First-principles data

r2SCAN with HSE06 band edges run on baghdadite (Ca3ZrSi2O9), point defect La(Ca), 4e (0.12, 0.17, 0.09) finished: unpaired-electron count n_unp at a net charge of +1 = 0.00, unpaired-electron count n_unp at a net charge of 0 = 1, unpaired-electron count n_unp at a net charge of -1 = 0.00, unpaired-electron count n_unp at a net charge of -2 = 1
r2SCAN with HSE06 band edges run on Ba2LaTaO6 [C2/m, monoclinic], point defect La(Ta) (remark: further charges may be stable) finished: unpaired-electron count n_unp at a net charge of -1 = 1, unpaired-electron count n_unp at a net charge of -2 = 0.00
r2SCAN+rVV10 with HSE06 band edges run on Ba2OSe [Pmn21], O vacancy (remark: further charges may be stable) finished: unpaired-electron count n_unp at a net charge of +2 = 0.00, unpaired-electron count n_unp at a net charge of +1 = 1, unpaired-electron count n_unp at a net charge of 0 = 0.00
r2SCAN+rVV10 with HSE06 band edges run on Ga2AlSb3 [I-4m2, tetragonal], point defect Sb(Ga) finished: unpaired-electron count n_unp at a net charge of +2 = 0.00, unpaired-electron count n_unp at a net charge of +1 = 1, unpaired-electron count n_unp at a net charge of 0 = 0.00, unpaired-electron count n_unp at a net charge of -1 = 1
r2SCAN+rVV10 with HSE06 band edges run on Sr2CaP2 [Ibam], La on Sr's site (remark: further charges may be stable) finished: unpaired-electron count n_unp at a net charge of +1 = 0.00, unpaired-electron count n_unp at a net charge of 0 = 1
r2SCAN with HSE06 band edges run on Ca3Ge2P4 [P21/c], Ge vacancy, site 4e at 0.21 0.63 0.03 finished: unpaired-electron count n_unp at a net charge of +2 = 0.00, unpaired-electron count n_unp at a net charge of 0 = 0.00, unpaired-electron count n_unp at a net charge of -2 = 0.00, unpaired-electron count n_unp at a net charge of -3 = 1
r2SCAN+rVV10 with HSE06 band edges run on rock-salt barium selenide, point defect Se(i) finished: unpaired-electron count n_unp at a net charge of +2 = 0.00, unpaired-electron count n_unp at a net charge of +1 = 1, unpaired-electron count n_unp at a net charge of 0 = 0.00, unpaired-electron count n_unp at a net charge of -2 = 0.00
r2SCAN with HSE06 band edges run on orthorhombic barium disilicate, point defect La(Ba) (remark: further charges may be stable) finished: unpaired-electron count n_unp at a net charge of +1 = 0.00, unpaired-electron count n_unp at a net charge of 0 = 1
r2SCAN with HSE06 band edges run on strontium gallate [P21, monoclinic], point defect Mg(Ga), site 2a: 0.29 0.33 0.81 finished: unpaired-electron count n_unp at a net charge of +2 = 1, unpaired-electron count n_unp at a net charge of +1 = 0.00, unpaired-electron count n_unp at a net charge of 0 = 1, unpaired-electron count n_unp at a net charge of -1 = 0.00
r2SCAN with HSE06 band edges run on strontium orthogermanate [P21/c, monoclinic], point defect Cl(O), 4e (0.14, 0.17, 0.14) finished: unpaired-electron count n_unp at a net charge of +1 = 0.00, unpaired-electron count n_unp at a net charge of 0 = 1, unpaired-electron count n_unp at a net charge of -1 = 0.00
r2SCAN+rVV10 with HSE06 band edges run on chalcopyrite MgSnAs2, point defect Va(Mg) (remark: further charges may be stable) finished: unpaired-electron count n_unp at a net charge of +2 = 0.00, unpaired-electron count n_unp at a net charge of +1 = 1, unpaired-electron count n_unp at a net charge of 0 = 0.00, unpaired-electron count n_unp at a net charge of -2 = 0.00
r2SCAN with HSE06 band edges run on RbLiHfS3 [Cmcm, orthorhombic], point defect Hf(Li) finished: unpaired-electron count n_unp at a net charge of +3 = 0.00, unpaired-electron count n_unp at a net charge of +2 = 1, unpaired-electron count n_unp at a net charge of +1 = 0.00
r2SCAN with HSE06 band edges run on strontium gallium tantalate [I4/m, tetragonal], point defect La(Sr) (remark: further charges may be stable) finished: unpaired-electron count n_unp at a net charge of +1 = 0.00, unpaired-electron count n_unp at a net charge of 0 = 1
r2SCAN with HSE06 band edges run on BaWTeO5F2 [P21/c, monoclinic], point defect O(F), 4e (0.42, 0.03, 0.6) finished: unpaired-electron count n_unp at a net charge of +1 = 0.00, unpaired-electron count n_unp at a net charge of 0 = 1, unpaired-electron count n_unp at a net charge of -1 = 0.00
r2SCAN+rVV10 with HSE06 band edges run on ZnTe [F-43m], interstitial Te finished: unpaired-electron count n_unp at a net charge of +1 = 1, unpaired-electron count n_unp at a net charge of 0 = 0.00
r2SCAN with HSE06 band edges run on HgCdO2 [C2/m, monoclinic], point defect Li(Hg) (remark: The perfect crystal gains by a distortion that a defect or a carrier set off in another calculation, so it is probably unstable at 0 K, and these numbers are for the undistorted form) finished: unpaired-electron count n_unp at a net charge of +2 = 1, unpaired-electron count n_unp at a net charge of +1 = 0.00, unpaired-electron count n_unp at a net charge of -1 = 0.00